formula & symmetry & theory & result & measured \\
\hline
Nb2Os & I4/mmm & r2SCAN & ρ 12.49 g/cm3; formation energy ΔE$_{cp}$ relative to the most competing phases 71 meV atom⁻¹; atomisation energy per atom 7.23 eV atom⁻¹; density of states at the Fermi level 0.61 per eV per atom & - \\
thorium osmium arsenide ThOs$_4$As$_{12}$ & #204 & r2SCAN & ρ 10.02 g/cm3; formation energy ΔE$_{cp}$ relative to the most competing phases -28 meV atom⁻¹; atomisation energy per atom 4.73 eV atom⁻¹ & - \\
hexagonal lanthanum(III) oxide & - & r2SCAN+rVV10 & ρ 6.66 g/cm3; formation energy ΔE$_{cp}$ relative to the most competing phases -452 meV atom⁻¹; atomisation energy per atom 7.12 eV atom⁻¹ & density 6.58 g/cm³, cohesive energy 7.04 eV per atom \\
ScHBrCl & P63mc & r2SCAN+rVV10 & ρ 3.72 g/cm3; formation energy ΔE$_{cp}$ relative to the most competing phases 4 meV atom⁻¹; atomisation energy per atom 4.05 eV atom⁻¹ & - \\
Ge (germanium) & #156 & r2SCAN & ρ 5.28 g/cm3; formation energy ΔE$_{cp}$ relative to the most competing phases 87 meV atom⁻¹; atomisation energy per atom 3.79 eV atom⁻¹; density of states at the Fermi level 0.21 per eV per atom & Ge (Fd-3m): density 5.33 g/cm³ (300 K), cohesive energy 3.87 eV per atom \\
copper manganese oxide Cu$_2$MnO$_4$ & #74 & r2SCAN & ρ 5.83 g/cm3; atomisation energy per atom 4.47 eV atom⁻¹; density of states at the Fermi level 0.18 per eV per atom & - \\
YPd2Ge & Pnma & PBE & ρ 8.37 g/cm3; formation energy ΔE$_{cp}$ relative to the most competing phases -29 meV atom⁻¹; atomisation energy per atom 4.75 eV atom⁻¹; density of states at the Fermi level 0.38 per eV per atom & - \\
CoPS (cobalt phosphosulphide) & #31 & PBE & ρ 4.97 g/cm3; formation energy ΔE$_{cp}$ relative to the most competing phases 7 meV atom⁻¹; atomisation energy per atom 4.44 eV atom⁻¹ & CoPS (pyrite-type derivative, tetragonal): density 5.08 g/cm³ (298 K, X-ray density) \\